Calculated properties

When thermal ALD of CoSi2 on Si-terminated CoSi2(111) from Co(EtCp)2, then SiHCl3, then H2 (doses: 10 Pa for 2 s then 100 Pa for 10 s then 100 Pa for 10 s, with 5 s purges) is calculated with a mean-field microkinetic model on r2SCAN+rVV10//rev-vdW-DF2 (worse than guessing on published processes) (remark: this model missed its lab check; growth from the precursor alone may be false; the model has no sink for the precursor's carbon, so any that stays limits growth; some by-products' volatility is assumed; no growth of CoSi2, with solid C favoured; that may be false, as this functional puts deposition too far uphill; not yet steady), the net areal density of Co atoms added per cycle at 300 °C is 0.066 atoms/nm² and the net areal density of Si atoms added per cycle at 300 °C is 0.080 atoms/nm².
When thermal ALD of CoSi on Co/Si-terminated CoSi(100) from Co(CO)3(NO), then SiH3Cl (doses: 10 Pa for 2 s then 100 Pa for 10 s, with 5 s purges) is calculated with a mean-field microkinetic model on r2SCAN+rVV10//rev-vdW-DF2 (worse than guessing on published processes) (remark: this model missed its lab check; growth from the precursor alone may be false; the model has no sink for the precursor's carbon, so any that stays limits growth; some by-products' volatility is assumed; saturation is unsure, as dense layers rebuild the surface; the slab's lower magnetic state isn't used; self-limited growth, off the film's composition, with solid SiO2 favoured; the amount may depend on the film's assumed reach; the precursor alone deposits more if its residues can form a compound; growth that counts as self-limited may still rise with the dose), the net areal density of Co atoms added per cycle at 300 °C is 28 atoms/nm² and the net areal density of Si atoms added per cycle at 300 °C is 57 atoms/nm².